DFT results

We ran scalar-relativistic r2SCAN on an isolated pair of neutral Zr and Tc atoms (lowest electronic state found, positive if the Tc end is positive) and found that its electric dipole moment at an internuclear distance of 1.3 Å is -2.29 D, its electric dipole moment at an internuclear distance of 1.4 Å is -1.99 D, its electric dipole moment at an internuclear distance of 1.5 Å is -1.63 D, its electric dipole moment at an internuclear distance of 1.6 Å is -1.34 D, its electric dipole moment at an internuclear distance of 1.8 Å is -0.97 D and its electric dipole moment at an internuclear distance of 2 Å is -1.28 D.
We ran ωB97M-V without VV10//ωB97X-D3(BJ) on gaseous ReOF (name: fluorooxorhenium) and found that its permanent electric dipole moment is 1.20 D.
We ran PBE0-D3(BJ) on gaseous GaCl3(OMe2) and found that its permanent electric dipole moment is 5.60 D, its E_HOMO is -8.71 eV, its theoretical HOMO-LUMO energy gap is 7.81 eV, its E_ZPE is 227.1 kJ mol⁻¹, its standard molar entropy S°_m(298 K) is 438 J/(mol K) and its harmonic vibrational frequency of the most intense IR band is 922 cm^-1.
When gaseous C18H40Cl2N2Si4 (from the crystal with space group P21/c, 2 formula units per primitive cell) is calculated with rev-vdW-DF2, the dipole moment magnitude is 0.26 D, the mean r(Si–Cl) is 2.099 Å, the mean r(Si–C) is 1.882 Å, the mean r(Si–N) is 1.741 Å and the mean Si-Si bond length is 2.509 Å.
When gaseous GaF(OH)2 is calculated with PBE0-D3(BJ), the permanent electric dipole moment is 0.62 D, the E_HOMO is -9.44 eV, the theoretical HOMO-LUMO energy gap is 7.84 eV, the E_ZPE is 77.5 kJ mol⁻¹, the standard molar entropy S°_m(298 K) is 313 J/(mol K) and the harmonic vibrational frequency of the most intense IR band is 360 cm^-1.
When gaseous Zr(C7H13N2)2(NEt2)2 (C7H13N2 has SMILES CN=C(C)C=C(C)[N-]C) (from the crystal with space group P21/c, 4 formula units per primitive cell) is calculated with rev-vdW-DF2, the dipole moment magnitude is 1.96 D and the mean r(Zr–N) is 2.228 Å.
We ran PBE0-D3(BJ) on gaseous GeHF3 and found that its permanent electric dipole moment is 2.54 D, its E_HOMO is -11.40 eV, its theoretical HOMO-LUMO energy gap is 10.54 eV, its E_ZPE is 39.8 kJ mol⁻¹, its standard molar entropy S°_m(298 K) is 295 J/(mol K) and its harmonic vibrational frequency of the most intense IR band is 760 cm^-1.
We ran scalar-relativistic r2SCAN on an isolated pair of neutral Ni and W atoms (lowest electronic state found, positive if the W end is positive) and found that its electric dipole moment at an internuclear distance of 0.35 Å is -2.08 D, its electric dipole moment at an internuclear distance of 0.4 Å is 0.51 D, its electric dipole moment at an internuclear distance of 0.45 Å is 0.47 D, its electric dipole moment at an internuclear distance of 0.5 Å is 0.44 D, its electric dipole moment at an internuclear distance of 0.6 Å is 4.88 D and its electric dipole moment at an internuclear distance of 0.7 Å is 2.47 D.
When a two-atom system of uncharged Ni and Ba in free space (most stable electronic state found, plus sign indicates excess positive charge on the Ba side) is calculated with scalar-relativistic r2SCAN, the electric dipole moment at an internuclear distance of 0.7 Å is 2.07 D, the electric dipole moment at an internuclear distance of 0.8 Å is 0.98 D, the electric dipole moment at an internuclear distance of 0.9 Å is 1.86 D, the electric dipole moment at an internuclear distance of 1 Å is 3.38 D, the electric dipole moment at an internuclear distance of 1.1 Å is 4.48 D and the electric dipole moment at an internuclear distance of 1.2 Å is 5.06 D.
When gaseous GaCl2(NEtMe) is calculated with PBE0-D3(BJ), the permanent electric dipole moment is 2.83 D, the E_HOMO is -6.89 eV, the theoretical HOMO-LUMO energy gap is 5.74 eV, the E_ZPE is 297.6 kJ mol⁻¹, the standard molar entropy S°_m(298 K) is 430 J/(mol K) and the harmonic vibrational frequency of the most intense IR band is 3002 cm^-1.
We ran ωB97X-D3(BJ) on gaseous In(CH3)2Cl and found that its magnitude of the dipole moment is 3.84 D.
We ran PBE0-D3(BJ) on gaseous [Hf(SMe)4]2 and found that its permanent electric dipole moment is 2.01 D, its E_HOMO is -6.63 eV, its theoretical HOMO-LUMO energy gap is 4.55 eV, its E_ZPE is 824.3 kJ mol⁻¹, its standard molar entropy S°_m(298 K) is 901 J/(mol K) and its harmonic vibrational frequency of the most intense IR band is 344 cm^-1.